{"formula": "tetragonal Ru8Os8Si16H", "sg": "I4mm", "case": "nonmagnetic calculation", "xc": "r2SCAN", "mass per unit volume [g/cm^3]": 11.39, "cohesive energy [eV/atom]": 6.25, "N(EF) [per eV per atom]": 0.137}
{"formula": "Mo2SbAs3Te4", "sg": "P3m1", "xc": "HSE06", "theoretical bandgap [eV]": 0.8}
{"formula": "trigonal CsFe6Co14As6", "sg": "P-3m1", "xc": "r2SCAN", "volume [Å³/atom]": 14}
{"formula": "cubic MnFe3Co4", "sg": "Im-3m", "case": "isolated Cu impurity", "xc": "r2SCAN", "copper heat of solution [eV]": 0.82, "solution energy of Cu at the solubility limit [eV]": 0.82, "ΔV per Cu atom [Å^3]": 1.3, "heat of solution at saturation minus that from the element [eV]": 0.00}
{"formula": "orthorhombic VNi", "sg": "Pmm2", "xc": "r2SCAN", "remark": "the magnetic order is undecided", "net magnetization [μB per atom]": 0.3}
{"formula": "Al2O3", "sg": "Pna21", "xc": "r2SCAN", "E_f [eV/atom]": -3.3, "experiment": "formation enthalpy -397 kcal/mol (κ, 298 K)"}
{"formula": "orthorhombic P3N3F6", "sg": "Pnma", "xc": "r²SCAN+rVV10", "mass per unit volume [g/cm^3]": 2.49, "energy above the lowest-energy combination of other phases [meV/atom]": 12, "cohesive energy [eV/atom]": 4.48, "experiment": "density 2.26 g/cm³ (orthorhombic, X-ray diffraction)"}
{"formula": "AgCuMgSiTe3Se", "sg": "Pc", "xc": "r²SCAN+rVV10", "theoretical bandgap [eV]": 1.3}
{"formula": "tetragonal CuAlSi2P4", "sg": "I-4", "xc": "r²SCAN+rVV10", "net magnetization [μB per atom]": 0.0}
{"formula": "Ba4Sr5Mn8TiO27", "sg": "R3m", "xc": "r2SCAN", "volume [Å³/atom]": 13}
{"formula": "cubic Sc2Hf6N7", "sg": "Fm-3m", "xc": "LDA", "E_f [eV/atom]": -2.1}
{"formula": "cubic Cu4Si", "sg": "P213", "case": "(1 1 0) facet", "xc": "r2SCAN", "remark": "on (110), next to Cu", "dissociative adsorption barrier of gas-phase CH4 (r2SCAN) [eV]": 1.31, "r²SCAN barrier height ΔE‡ for dissociating adsorbed CH4 [eV]": 1.38, "r2SCAN saddle-point energy for CH4 dissociation [eV]": 1.31}
{"formula": "monoclinic Y2FeTiO6", "sg": "P21/c", "xc": "r2SCAN", "E_f [eV/atom]": -3.2}
{"formula": "Ac2MgSiN4", "sg": "P3121", "xc": "r²SCAN+rVV10", "G [GPa]": 75, "elastic modulus [GPa]": 191}
{"formula": "orthorhombic Sc2Si", "sg": "Pnma", "xc": "r2SCAN", "largest atom-resolved magnetic moment [μB]": 0.49, "μ0M [T]": 0.35, "abs(P(EF)) [%]": 13, "energy change from FM to the most stable non-FM ordering [meV per magnetic atom]": 27}
{"formula": "triclinic Ba6Ga10Al2O23(O2)", "sg": "P1", "xc": "r2SCAN", "E_f [eV/atom]": -2.5}
{"formula": "LiPd4", "sg": "I4/m", "case": "(101) surface", "xc": "r2SCAN", "γ_surf [J/m2]": 1.6}
{"formula": "monoclinic Ti2Nb3O7(PO4)3", "sg": "P2/c", "xc": "r2SCAN", "mass per unit volume [g/cm^3]": 4.11, "energy above the lowest-energy combination of other phases [meV/atom]": 34}
{"formula": "rhombohedral La3AsSe3", "sg": "R3c", "case": "elements: metals", "xc": "r2SCAN", "remark": "another defect is cheaper", "lowest antisite pair formation energy [eV]": 7.31}
{"formula": "ZnScAlO4", "sg": "P2/m", "xc": "HSE06", "theoretical bandgap [eV]": 5.1}
{"formula": "La3Ni2RuAl3", "sg": "P-62m", "xc": "r2SCAN", "G [GPa]": 28, "elastic modulus [GPa]": 74}
{"formula": "tetragonal Sr4Ti4CN7", "sg": "P-42m", "xc": "r2SCAN", "volume [Å³/atom]": 15}
{"formula": "tetragonal Ti3Pd2Te", "sg": "I4/mmm", "case": "(0 0 1) facet", "xc": "RPBE", "H adsorption energy (RPBE) [eV]": -0.57}
{"formula": "tetragonal NbCF", "sg": "P4/mmm", "xc": "r2SCAN", "G [GPa]": 126, "elastic modulus [GPa]": 315}